Calculated properties

We ran LDA on an Au substitutional on Sn (next to 3 S and 3 Se) in Sn$_{3}$Pb$_{3}$S$_{4}$Se$_{2}$ (space group P$\bar{1}$) (1/9 substitution) and found that its calculated gap between filled and empty levels is 0.000 eV. When the (101) facet of TiLaSb$_{2}$ (space group P4/nmm) (t$_{film}$ = 11.9 Å) is calculated with PBEsol, the surface energy is 1.1 J/m2. When a film, in (001) orientation, of AuLa (roughly 9 angstroms thick) is calculated with PBEsol, the work function is 2.9 eV. We ran LDA on FeK$_{2}$C$_{4}$O$_{4}$ (space group Fddd) and found that its calculated widest gap near the Fermi level is 3.561 eV and its calculated gap between filled and empty levels is 3.561 eV. We ran HSE06 on the (110) surface of MgYAu2 (space group P4/mmm) (9.6 Å film) (remark: doubtful: it includes the strain energy of another functional's geometry) and found that its surface energy is 0.9 J/m2. When the (10$\bar{1}$1) facet of Tl$_{2}$PdF$_{6}$ (space group P$\bar{3}$m1) (t$_{film}$ = 10.4 Å) is calculated with PBEsol, the electron affinity is 5.8 eV. We ran r2SCAN+SOC on a neutral vacant Si site (next to 1 Mo, 5 Si and 4 W) in MoWGeSi$_{3}$ (space group P4/mmm) (48-atom cell, μ$_{i}$ = μ$_{i}$(pure element)) (remark: doubtful: it includes the strain energy of another functional's geometry) and found that its defect formation energy is 2.7 eV. We ran SOGGA on the (100) facet of perovskite TiMnO$_{3}$ (t$_{film}$ = 10.6 Å) (remark: not the ground state) and found that its largest spin moment on one atom is 4.377 μB. When a neutral vacant Si site (site 3 of 9) in SnGe$_{2}$Si$_{13}$ (space group Cm) (32-atom cell, μ$_{i}$ = μ$_{i}$(pure element)) is calculated with PBEsol (remark: doubtful), the defect formation energy is 2.9 eV. We ran LDA on a Si substitutional on Bi (next to 3 S and 3 Te) in Bi$_{3}$Sb$_{3}$S$_{4}$Te$_{5}$ (space group P1) (1/6 substitution) (remark: doubtful: it includes the strain energy of another functional's geometry) and found that its substitution energy is 0.7 eV. We ran HSE06 on ZrSc$_{3}$ (space group P$\bar{6}$m2) (remark: doubtful: it includes the strain energy of another functional's geometry) and found that its energy of formation is 0.0 eV/atom. When MgCo2B2 (space group I4/mmm) is calculated with SevenNet-l3i5 (machine-learned potential), the energy of formation is -0.3 eV/atom.